{"compound": "the product complex of the gas-phase ligand exchange WHCl4 + AlH3 → WH2Cl3 + AlH2Cl", "system": "doublet", "method": "ωB97X-V", "length of the W–Cl bond that is cleaved in the reaction [Å]": 4.39, "Mayer bond order of the W–Cl bond broken in the reaction": 0.00, "length of the Al–H bond that is cleaved in the reaction [Å]": 3.07, "Mayer bond order of the Al–H bond broken in the reaction": 0.00, "separation of the tungsten and hydrogen atoms between which the reaction forms a bond [Å]": 1.67, "tungsten-hydrogen bond order from Mayer analysis for the bond that the reaction forms": 0.95}
{"compound": "β-gallia", "system": "Li_Ga–S_O complex, charge -1, spin 1/2, on the Ga site with 4 O at a mean 1.84 Å and the O site with 3 Ga at a mean 1.91 Å, about Cs symmetry, nucleus: Ga with 5 O at 1.94 to 2.13 Å and 1 S at 2.30 Å, 2.3 Å from the atom with the most spin, mean of 2 alike", "method": "DD-PBE0 on HSE06 geometries", "remark": "this charge is never the stable one", "nuclear quadrupole coupling constant (NQCC) of gallium-69 [MHz]": -11.6, "integrated spin magnetization in the atom's Voronoi volume [electrons]": -0.003}